DFT results

At the r²SCAN+rVV10 level, a film of CdSnAs2 (101) on InGaSb2 (100) [zincblende (110)] shows a work of separation of 0.69 J/m², a shortest distance across of 2.58 Å and an interface dipole of 0.00 eV.

At the r²SCAN+rVV10 level, a film of PbSe (110) on Ba2TiO4 (10-1) shows a work of separation of 0.80 J/m², a shortest distance across of 2.29 Å and an interface dipole of 1.29 eV.

At the r²SCAN+rVV10 level, a film of LaRh (001) on Cu2GeSe3 (010) (remark: this method failed a lab check: work of separation) shows a work of separation of 2.24 J/m².

According to r²SCAN+rVV10, a film of tetragonal MoO2 (100) on Lu2Si2O7 (110) (remark: this method failed a lab check: work of separation) has a work of separation of 0.93 J/m².

According to r²SCAN+rVV10, a film of GaSb (111)A on Ag2BaSnSe4 (010) has a work of separation of 0.76 J/m², a shortest distance across of 2.40 Å and an interface dipole of -0.50 eV.

According to r²SCAN+rVV10, a film of LaInO3 (110) on AlGa3N4 (010) [wurtzite (11-20)] has a work of separation of 2.15 J/m², a shortest distance across of 1.76 Å and an interface dipole of -1.59 eV.

According to r²SCAN+rVV10, a film of NaYS2 (10-14) on PbZrO3 (100) has a work of separation of 0.73 J/m², a shortest distance across of 2.15 Å and an interface dipole of -0.16 eV.

According to r²SCAN+rVV10, an Al (001) coating on TiSi (001) (remark: this method failed its lab check) has a work of separation of 2.33 J/m², a work of adhesion (at most twice the metal's surface energy) of 2.33 J/m² and a contact angle of 18 degrees.

According to r²SCAN+rVV10, an Ag (111) coating on NaCl (001) (remark: this method failed a lab check: a work of adhesion's change between two substrates) has a work of separation of 0.37 J/m², a work of adhesion (at most twice the metal's surface energy) of 0.37 J/m² and a contact angle of 134 degrees.

At the r²SCAN+rVV10 level, a film of Nb2C (100) on Mo3Ge (100) shows a work of separation of 4.98 J/m², a shortest distance across of 2.18 Å and a contact potential of -0.47 eV.

At the r²SCAN+rVV10 level, a film of InGaO3 (11-20) on Cu2ZnGeSe4 (101) shows a work of separation of 1.08 J/m², a shortest distance across of 1.93 Å and an interface dipole of -1.40 eV.

According to r²SCAN+rVV10, a film of TiAl (101) on CaAl4O7 (110) (remark: this method failed a lab check: work of separation) has a work of separation of 1.96 J/m².

At the r²SCAN+rVV10 level, a film of WC (10-10) on cubic NbN (100) shows a work of separation of 3.74 J/m², a shortest distance across of 2.01 Å and a contact potential of 2.47 eV.

At the r²SCAN+rVV10 level, a film of Al (111) on PbTi3O7 (001) (remark: this method failed a lab check: work of separation) shows a work of separation of 1.15 J/m².

At the r²SCAN+rVV10 level, a film of SnS2 (0001) on BaTiF6 (11-20) shows a work of separation of 0.19 J/m², a shortest distance across of 2.91 Å and an interface dipole of -0.08 eV.

At the r²SCAN+rVV10 level, a film of NbB (111) on Hf2Te (001) shows a work of separation of 2.29 J/m², a shortest distance across of 2.27 Å and a contact potential of 0.82 eV.

According to r²SCAN+rVV10, an Au (001) coating on V-terminated SrVO3 (001) has a work of separation of 1.03 J/m², a work of adhesion (at most twice the metal's surface energy) of 1.03 J/m², a contact angle of 105 degrees and a spacing of 2.62 Å.

At the r²SCAN+rVV10 level, an Au (111) coating on Y2SiO5 (−111) (remark: this method failed a lab check: a work of adhesion's change between two substrates) shows a work of separation of 0.82 J/m², a work of adhesion (at most twice the metal's surface energy) of 0.82 J/m² and a contact angle of 109 degrees.

At the r²SCAN+rVV10 level, an Al (001) coating on MgO (110) (remark: this method failed a lab check: a work of adhesion's change between two substrates) shows a work of separation of 1.77 J/m², a work of adhesion (at most twice the metal's surface energy) of 1.77 J/m² and a contact angle of 61 degrees.

At the r²SCAN+rVV10 level, a film of InGaAs2 (112) [zincblende (110)] on Pb2O3 (10-1) shows a work of separation of 1.49 J/m², a shortest distance across of 1.81 Å and an interface dipole of -0.03 eV.

At the r²SCAN+rVV10 level, a film of PrN (100) on CaTe (100) shows a work of separation of 0.53 J/m², a shortest distance across of 2.32 Å and an interface dipole of -0.69 eV.

According to r²SCAN+rVV10, Cmcm ScSi(111) on P63/mmc AuSn(10-11) has a work of separation of 1.88 J/m², a shortest distance across of 2.36 Å and a contact potential of -0.54 eV.

According to r²SCAN+rVV10, Pm-3m LaPb3(100) on Pm-3m FeNi3(100) has a work of separation of 2.98 J/m², a shortest distance across of 2.71 Å and a contact potential of -1.42 eV.

At the r²SCAN+rVV10 level, Pb(001) on AlN(10−10) (wurtzite structure) (remark: this method failed its lab check) shows a work of separation of 0.92 J/m², a work of adhesion (at most twice the metal's surface energy) of 0.92 J/m² and a contact angle of 13 degrees.